Calculated properties

Formula, Space group, Method, Result
Hf4Cu2Zn5, #10, r²SCAN, number of 5d electrons per hafnium atom in filled states 3.5; occupied Hf 5d band centre relative to E_F -2.08 eV; number of 3d electrons per copper atom in filled states 9.6; occupied Cu 3d band centre relative to E_F -3.85 eV; number of 3d electrons per zinc atom in filled states 9.9; occupied Zn 3d band centre relative to E_F -7.32 eV
Mg2Pd3Cu3, #47, r²SCAN, absorption cross section per unit volume of a small sphere in water from 400 to 700 nm 20 μm²/μm³; absorption cross section per unit volume of a small sphere in water from 700 to 1350 nm 4.3 μm²/μm³
Nb2Te2S, #11, r²SCAN, reflectance at 450 nm 41 %; reflectance at 550 nm 41 %; reflectance at 633 nm 39 %; reflectance at 650 nm 39 %
Ba5Ga4Te4S7, #44, r2SCAN+rVV10, energy separation between the two highest valence bands 0.27 eV
CaZnIrO5, #15, r²SCAN, valence-band hole effective mass at an angle of 8° to c 1.9 m₀; m* of holes at 8° from the normal to (100) 2.1 m₀; hole eff. mass (b direction) 26 m₀
Zr2FeIr9, #123, r²SCAN, K_0 295 GPa
Sr4SbAsO, I4mm, r2SCAN+rVV10, pressure derivative of the band gap -32.4 meV/GPa; calculated band gap volume deformation potential 1.51 eV; calculated a_V (lowest direct gap) 1.58 eV; bulk modulus 46.6 GPa
CsTlVCl6, #5, r2SCAN+U+rVV10, calculated minimum vertical gap between the valence and conduction bands 0.88 eV; calculated band gap including spin-orbit coupling 0.87 eV
Sc4InGaO, #63, r²SCAN, atomic volume 19.5 Å3/atom
IrNb3(PO4)6, R3, r2SCAN shifted to the HSE06 gap, calculated absorption onset relative to the band gap 0.02 eV; direct absorption edge (α = 10 μm⁻¹) 2.44 eV; optical absorption coefficient for vertical transitions at a wavelength of 589 nm 0.00 per μm; theoretical maximum power conversion efficiency of a 0.5 μm thick solar cell from direct absorption 12.7 %
EuNi2SiP, I4mm, r²SCAN, average Bader charge of Eu 1.37 e; average Bader charge of Ni -0.24 e; average Bader charge of Si 0.08 e; average Bader charge of P -0.98 e
SnSe5, #12, r2SCAN+rVV10, number of 5s electrons per tin atom in filled states 1.3; normalized first moment of the occupied Sn 5s projected density of states about the VBM -7.72 eV; number of 5p electrons per tin atom in filled states 2.1; number of 4p electrons per selenium atom in filled states 4.2; normalized first moment of the occupied Se 4p projected density of states about the VBM -2.72 eV